Within SOGGA, WNbMo6 (Amm2) is found to have a volume of 15.5 Å³/atom. Ba2Mg2Se3S (Pmm2, #25) was studied in hybrid DFT (HSE06), where its density equals 4.415 g/cm³, its mean distance to the nearest neighbour equals 2.752 Å, its lattice constant a equals 4.338 Å, its lattice constant b equals 5.212 Å, its lattice constant c equals 9.851 Å and its mean distance from S to its nearest neighbour equals 2.590 Å.